Simulation summary

At the DFT (r2SCAN) level, kyanite (Al2SiO5) in P-1 shows a lattice contribution to the thermal conductivity along a at room temperature (Boltzmann transport, r2SCAN functional) of 24.40 W/(m K), a lattice thermal conductivity along the b axis at room temperature (BTE, r2SCAN) of 21.96 W/(m K), a lattice contribution to the c-axis thermal conductivity at room temperature from Boltzmann transport theory at the r2SCAN level of 24.09 W/(m K), a phonon mean free path at which the normalized cumulative κL reaches 0.5 (BTE with r2SCAN, T = 300 K) of 85.5 nm, a lattice contribution to the thermal conductivity at room temperature (directional average, single isotope per element, r2SCAN + BTE) of 23.47 W/(m K) and a Γ_4ph/Γ_total of heat-carrying phonons at room temperature (r2SCAN, BTE) of 2.2 %. Experimentally, Al2SiO5 (P-1) has a thermal conductivity of 14.2 W/(m K) (kyanite, polycrystal, 298 K) and a thermal conductivity of 17.4 W/(m K) (kyanite, polycrystal, 298 K).
According to r2SCAN+rVV10, BiGa3InNa3KSb15 in Pm, no. 6 has a lattice contribution to the thermal conductivity along a at room temperature (Boltzmann transport, r2SCAN functional) of 0.35 W/(m K), a lattice thermal conductivity along the b axis at room temperature (BTE, r2SCAN) of 1.28 W/(m K), a lattice contribution to the c-axis thermal conductivity at room temperature from Boltzmann transport theory at the r2SCAN level of 0.37 W/(m K), a phonon mean free path at which the normalized cumulative κL reaches 0.5 (BTE with r2SCAN, T = 300 K) of 10.0 nm, a lattice contribution to the thermal conductivity at room temperature (directional average, single isotope per element, r2SCAN + BTE) of 0.67 W/(m K) and a Γ_4ph/Γ_total of heat-carrying phonons at room temperature (r2SCAN, BTE) of 19.0 %.
According to DFT (r2SCAN), La3In2Ga3O12 in Ia-3d has a lattice contribution to the thermal conductivity along a at room temperature (Boltzmann transport, r2SCAN functional) of 7.58 W/(m K), a lattice thermal conductivity along the b axis at room temperature (BTE, r2SCAN) of 7.58 W/(m K), a lattice contribution to the c-axis thermal conductivity at room temperature from Boltzmann transport theory at the r2SCAN level of 7.58 W/(m K), a phonon mean free path at which the normalized cumulative κL reaches 0.5 (BTE with r2SCAN, T = 300 K) of 130.6 nm, a lattice contribution to the thermal conductivity at room temperature (directional average, single isotope per element, r2SCAN + BTE) of 7.62 W/(m K) and a Γ_4ph/Γ_total of heat-carrying phonons at room temperature (r2SCAN, BTE) of 3.4 %.
According to DFT (r2SCAN), ordered Sr0.5Ca0.5O in P4/mmm, no. 123 has a lattice contribution to the thermal conductivity along a at room temperature (Boltzmann transport, r2SCAN functional) of 7.02 W/(m K), a lattice thermal conductivity along the b axis at room temperature (BTE, r2SCAN) of 7.02 W/(m K), a lattice contribution to the c-axis thermal conductivity at room temperature from Boltzmann transport theory at the r2SCAN level of 6.26 W/(m K), a phonon mean free path at which the normalized cumulative κL reaches 0.5 (BTE with r2SCAN, T = 300 K) of 30.6 nm, a lattice contribution to the thermal conductivity at room temperature (directional average, single isotope per element, r2SCAN + BTE) of 6.80 W/(m K) and a Γ_4ph/Γ_total of heat-carrying phonons at room temperature (r2SCAN, BTE) of 16.0 %.
According to DFT (r2SCAN), PbCs2Ge in I-42d, no. 122 has a lattice contribution to the thermal conductivity along a at room temperature (Boltzmann transport, r2SCAN functional) of 0.20 W/(m K), a lattice thermal conductivity along the b axis at room temperature (BTE, r2SCAN) of 0.20 W/(m K), a lattice contribution to the c-axis thermal conductivity at room temperature from Boltzmann transport theory at the r2SCAN level of 0.18 W/(m K), a phonon mean free path at which the normalized cumulative κL reaches 0.5 (BTE with r2SCAN, T = 300 K) of 13.3 nm, a lattice contribution to the thermal conductivity at room temperature (directional average, single isotope per element, r2SCAN + BTE) of 0.19 W/(m K) and a Γ_4ph/Γ_total of heat-carrying phonons at room temperature (r2SCAN, BTE) of 10.0 %.
At the r2SCAN+rVV10 level, VFe2Se3 in P2_1/m, no. 11 (remark: without scattering by spins) shows a lattice contribution to the thermal conductivity along a at room temperature (Boltzmann transport, r2SCAN functional) of 2.77 W/(m K), a lattice thermal conductivity along the b axis at room temperature (BTE, r2SCAN) of 8.55 W/(m K), a lattice contribution to the c-axis thermal conductivity at room temperature from Boltzmann transport theory at the r2SCAN level of 4.73 W/(m K), a lattice contribution to the thermal conductivity at room temperature (directional average, single isotope per element, r2SCAN + BTE) of 5.74 W/(m K) and a LTC in the direction of easiest heat flow at room temperature from the phonon Boltzmann equation at the r2SCAN level of 8.55 W/(m K).
At the DFT (r2SCAN) level, Zr2MgO5 in Cmcm, no. 63 shows a lattice contribution to the thermal conductivity along a at room temperature (Boltzmann transport, r2SCAN functional) of 10.37 W/(m K), a lattice thermal conductivity along the b axis at room temperature (BTE, r2SCAN) of 8.06 W/(m K), a lattice contribution to the c-axis thermal conductivity at room temperature from Boltzmann transport theory at the r2SCAN level of 10.08 W/(m K), a phonon mean free path at which the normalized cumulative κL reaches 0.5 (BTE with r2SCAN, T = 300 K) of 76.6 nm, a lattice contribution to the thermal conductivity at room temperature (directional average, single isotope per element, r2SCAN + BTE) of 9.57 W/(m K) and a Γ_4ph/Γ_total of heat-carrying phonons at room temperature (r2SCAN, BTE) of 8.1 %.
According to r2SCAN+rVV10, VRb2CsTe4 in Cmc2_1, no. 36 has a lattice contribution to the thermal conductivity along a at room temperature (Boltzmann transport, r2SCAN functional) of 0.30 W/(m K), a lattice thermal conductivity along the b axis at room temperature (BTE, r2SCAN) of 0.31 W/(m K), a lattice contribution to the c-axis thermal conductivity at room temperature from Boltzmann transport theory at the r2SCAN level of 0.39 W/(m K), a phonon mean free path at which the normalized cumulative κL reaches 0.5 (BTE with r2SCAN, T = 300 K) of 8.5 nm, a lattice contribution to the thermal conductivity at room temperature (directional average, single isotope per element, r2SCAN + BTE) of 0.34 W/(m K) and a Γ_4ph/Γ_total of heat-carrying phonons at room temperature (r2SCAN, BTE) of 11.0 %.
According to DFT (r2SCAN), PON in Cc has a lattice contribution to the thermal conductivity along a at room temperature (Boltzmann transport, r2SCAN functional) of 4.15 W/(m K), a lattice thermal conductivity along the b axis at room temperature (BTE, r2SCAN) of 2.36 W/(m K), a lattice contribution to the c-axis thermal conductivity at room temperature from Boltzmann transport theory at the r2SCAN level of 4.38 W/(m K), a phonon mean free path at which the normalized cumulative κL reaches 0.5 (BTE with r2SCAN, T = 300 K) of 3.5 nm, a lattice contribution to the thermal conductivity at room temperature (directional average, single isotope per element, r2SCAN + BTE) of 3.64 W/(m K) and a Γ_4ph/Γ_total of heat-carrying phonons at room temperature (r2SCAN, BTE) of 26.0 %.
At the DFT (r2SCAN) level, LuGaO3 in P63cm shows a lattice contribution to the thermal conductivity along a at room temperature (Boltzmann transport, r2SCAN functional) of 14.30 W/(m K), a lattice thermal conductivity along the b axis at room temperature (BTE, r2SCAN) of 14.30 W/(m K), a lattice contribution to the c-axis thermal conductivity at room temperature from Boltzmann transport theory at the r2SCAN level of 17.30 W/(m K), a phonon mean free path at which the normalized cumulative κL reaches 0.5 (BTE with r2SCAN, T = 300 K) of 141.4 nm, a lattice contribution to the thermal conductivity at room temperature (directional average, single isotope per element, r2SCAN + BTE) of 15.33 W/(m K) and a Γ_4ph/Γ_total of heat-carrying phonons at room temperature (r2SCAN, BTE) of 3.2 %.
At the DFT (r2SCAN) level, X2-Lu2SiO5 in C2/c, no. 15 shows a lattice contribution to the thermal conductivity along a at room temperature (Boltzmann transport, r2SCAN functional) of 3.66 W/(m K), a lattice thermal conductivity along the b axis at room temperature (BTE, r2SCAN) of 3.71 W/(m K), a lattice contribution to the c-axis thermal conductivity at room temperature from Boltzmann transport theory at the r2SCAN level of 3.40 W/(m K), a phonon mean free path at which the normalized cumulative κL reaches 0.5 (BTE with r2SCAN, T = 300 K) of 35.4 nm, a lattice contribution to the thermal conductivity at room temperature (directional average, single isotope per element, r2SCAN + BTE) of 3.53 W/(m K) and a Γ_4ph/Γ_total of heat-carrying phonons at room temperature (r2SCAN, BTE) of 6.7 %. In the lab, it shows a thermal conductivity of 4.9 W/(m K) (monoclinic, single crystal, 303 K, undoped).
At the DFT (r2SCAN) level, AlAsO4 in Cmcm, no. 63 shows a lattice contribution to the thermal conductivity along a at room temperature (Boltzmann transport, r2SCAN functional) of 22.02 W/(m K), a lattice thermal conductivity along the b axis at room temperature (BTE, r2SCAN) of 19.06 W/(m K), a lattice contribution to the c-axis thermal conductivity at room temperature from Boltzmann transport theory at the r2SCAN level of 13.56 W/(m K), a phonon mean free path at which the normalized cumulative κL reaches 0.5 (BTE with r2SCAN, T = 300 K) of 44.1 nm, a lattice contribution to the thermal conductivity at room temperature (directional average, single isotope per element, r2SCAN + BTE) of 18.23 W/(m K) and a Γ_4ph/Γ_total of heat-carrying phonons at room temperature (r2SCAN, BTE) of 3.0 %.